r²SCAN+U gives MnFe3In3RhO12 (P6_3/mmc, no. 194) (remark: the magnetic order is undecided) a largest atomic moment of 3.82 μB and a magnetisation of 0.00 T.

r2SCAN gives Rh2MnSi (Fm-3m, no. 225) a largest atomic moment of 3.82 μB, a magnetisation of 1.11 T, a size of the spin polarisation at Fermi level of 85 % and a lead of parallel spins over the best other order of 96 meV per magnetic atom.

r2SCAN predicts that FePd2 (Fddd, no. 70) has a largest atomic moment of 3.47 μB, a magnetisation of 1.06 T, a size of the spin polarisation at Fermi level of 35 % and a lead of parallel spins over the best other order of 143 meV per magnetic atom.

HSE06 predicts that Sr2ZnCoO4 (Pmc2_1, no. 26) has a largest atomic moment of 2.43 μB, a magnetisation of 0.00 T and a lead of parallel spins over the best other order of -73 meV per magnetic atom.

r2SCAN predicts that Mn2RuSn (I-4m2, no. 119) has a largest atomic moment of 3.80 μB, a magnetisation of 0.00 T, a size of the spin polarisation at Fermi level of 76 % and a lead of parallel spins over the best other order of -162 meV per magnetic atom.

r2SCAN gives ordered SrCaFe3RuGe0.5Si3.5 (P4mm, no. 99) (remark: the magnetic order is undecided) a largest atomic moment of 2.61 μB, a magnetisation of 0.00 T, a size of the spin polarisation at Fermi level of 0.00 % and a lead of parallel spins over the best other order of -16.2 meV per magnetic atom.

r2SCAN predicts that Fe3Ni3P2 (C2) has a largest atomic moment of 2.77 μB, a magnetisation of 0.00 T, a size of the spin polarisation at Fermi level of 0.00 % and a lead of parallel spins over the best other order of -9 meV per magnetic atom.

r2SCAN gives LaFe2Ge2 (I4/mmm, no. 139) a largest atomic moment of 2.86 μB, a magnetisation of 0.69 T, a size of the spin polarisation at Fermi level of 41 % and a lead of parallel spins over the best other order of 12 meV per magnetic atom.

r2SCAN predicts that PbReO3 (Imma, no. 74) has a largest atomic moment of 1.22 μB, a magnetisation of 0.00 T and a lead of parallel spins over the best other order of -406 meV per magnetic atom.

r²SCAN+rVV10 predicts that Fe4S3 (Pna2_1, no. 33) has a largest atomic moment of 2.97 μB and a magnetisation of 0.00 T.

r²SCAN+U gives Ca4TiO5 (R-3m, no. 166) a largest atomic moment of 1.30 μB and a magnetisation of 0.00 T.

r²SCAN+U gives Ni7Mn23O40 (P-1) a largest atomic moment of 3.98 μB, a magnetisation of 1.25 T and a lead of parallel spins over the best other order of -31 meV per magnetic atom.

r2SCAN predicts that Ga2Al3O8 (C2/m) has a largest atomic moment of 0.17 μB, a magnetisation of 0.09 T, a size of the spin polarisation at Fermi level of 100 % and a lead of parallel spins over the best other order of 6 meV per magnetic atom.

r2SCAN predicts that Mn3CoNi4 (C2/m) has a largest atomic moment of 3.54 μB, a magnetisation of 0.89 T, a size of the spin polarisation at Fermi level of 59 % and a lead of parallel spins over the best other order of -32 meV per magnetic atom.

r²SCAN+U predicts that Nb2MoO6 (P2/c, no. 13) (remark: the magnetic order is undecided) has a largest atomic moment of 1.80 μB, a magnetisation of 0.00 T and a lead of parallel spins over the best other order of -1 meV per magnetic atom.

PBEsol gives AcCoNi2 (R-3m, no. 166) a largest atomic moment of 1.34 μB, a magnetisation of 0.28 T, a size of the spin polarisation at Fermi level of 68 % and a lead of parallel spins over the best other order of 4 meV per magnetic atom.

r²SCAN+U gives Ho3CrO6 (R-3) (remark: 4f moments left out; the magnetic order is undecided) a largest atomic moment of 2.51 μB, a magnetisation of 0.26 T and a lead of parallel spins over the best other order of 0.0 meV per magnetic atom.

r²SCAN+U predicts that MnV4O5 (Cmcm) has a largest atomic moment of 4.17 μB, a magnetisation of 0.00 T and a lead of parallel spins over the best other order of -292 meV per magnetic atom.

r2SCAN gives Li5Nb6O18 (P1, no. 1) (remark: the magnetic order is undecided) a largest atomic moment of 0.71 μB, a magnetisation of 0.04 T and a lead of parallel spins over the best other order of 0.0 meV per magnetic atom.

r2SCAN gives Mn2CoZn (P4mm) (remark: the magnetic order is undecided) a largest atomic moment of 3.75 μB, a magnetisation of 0.23 T, a size of the spin polarisation at Fermi level of 25 % and a lead of parallel spins over the best other order of -185 meV per magnetic atom.

r²SCAN+rVV10 predicts that NbV7Te8 (P-3m1) has a largest atomic moment of 2.54 μB, a magnetisation of 0.00 T and a lead of parallel spins over the best other order of -171 meV per magnetic atom.

HSE06 gives Ni2HfO5 (Pbam, no. 55) a largest atomic moment of 1.63 μB, a magnetisation of 0.00 T and a lead of parallel spins over the best other order of -3 meV per magnetic atom.

r²SCAN+rVV10 predicts that GaCrMoTe4 (P-1) (remark: the magnetic order is undecided) has a largest atomic moment of 3.26 μB, a magnetisation of 0.20 T, a size of the spin polarisation at Fermi level of 48 % and a lead of parallel spins over the best other order of 0.0 meV per magnetic atom.

r2SCAN predicts that Ba2Sm2Fe4O11 (P4/mmm) (remark: 4f moments left out) has a largest atomic moment of 3.60 μB, a magnetisation of 0.00 T and a lead of parallel spins over the best other order of -366 meV per magnetic atom.

r²SCAN+U predicts that Cu3FeRh4O9 (Cmc2_1, no. 36) has a largest atomic moment of 3.80 μB, a magnetisation of 0.00 T and a lead of parallel spins over the best other order of -162 meV per magnetic atom.

r²SCAN+rVV10 predicts that TiRuTeO7 (Pmn21) has a largest atomic moment of 0.98 μB, a magnetisation of 0.00 T, a size of the spin polarisation at Fermi level of 0.00 % and a lead of parallel spins over the best other order of -18 meV per magnetic atom.

r2SCAN predicts that Co6Ir (C2/m, no. 12) has a largest atomic moment of 2.02 μB, a magnetisation of 1.77 T, a size of the spin polarisation at Fermi level of 58 % and a lead of parallel spins over the best other order of 179 meV per magnetic atom.

r2SCAN gives CaSc2Ni (Pnma, no. 62) a largest atomic moment of 0.06 μB, a magnetisation of 0.02 T, a size of the spin polarisation at Fermi level of 28 % and a lead of parallel spins over the best other order of 19 meV per magnetic atom.

r2SCAN gives FeCo3Ni4Si4 (P63/mmc) (remark: the magnetic order is undecided) a largest atomic moment of 2.65 μB, a magnetisation of 0.53 T, a size of the spin polarisation at Fermi level of 32 % and a lead of parallel spins over the best other order of 1 meV per magnetic atom.

PBEsol gives LuFeC (P42/mmc) a largest atomic moment of 1.08 μB, a magnetisation of 0.00 T, a size of the spin polarisation at Fermi level of 0.00 % and a lead of parallel spins over the best other order of -12 meV per magnetic atom.

r2SCAN gives NiMo6Te8 (P-1, no. 2) a largest atomic moment of 0.87 μB, a magnetisation of 0.00 T and a size of the spin polarisation at Fermi level of 0.00 %.

r²SCAN+U gives Cr2TiO6 (P4_2/mnm, no. 136) a largest atomic moment of 1.88 μB, a magnetisation of 0.53 T, a size of the spin polarisation at Fermi level of 100 % and a lead of parallel spins over the best other order of 52 meV per magnetic atom.